{"compound": "monoclinic (P21/c) ZrO2 with Sc on 18.8% of the cation sites and compensating vacancies on 4.69% of the O sites", "system": "stress-free, one quasi-random Zr26Sc6O61 cell", "method": "r²SCAN+rVV10", "remark": "not checked against measurements", "average high-frequency dielectric constant ε_∞": 4.70}
{"compound": "Al-doped tetragonal (P42/nmc) ZrO2 with Al on 6.25% of cation sites and compensating vacancies on 1.56% of O sites", "system": "zero stress, one Zr30Al2O63 special quasirandom structure (SQS)", "method": "PBEsol", "remark": "not checked against measurements", "average high-frequency dielectric constant ε_∞": 5.43}